Computed values

1. rock-salt lead telluride: PW91 computed energy band gap 0.83 eV; vs measured: band gap = 0.31 eV (rock salt, 300 K)
2. Na3BN2 (P2_1/c), neutral interstitial boron, 24-site supercell: mBJ total spin moment m_s of the cell 1 μ_B, largest atomic spin magnetic moment 0.182 μ_B
3. Ga3Sb2P (Imm2): HSE06@PBE computed energy band gap 0.78 eV
4. GaAlAs2 (P3m1), neutral arsenic vacancy (site 5 of 6), 36-site supercell: r²SCAN avg. 1NN radial relaxation around the defect (+ outward, − inward) -0.219 Å, largest atomic shift in the host crystal 0.297 Å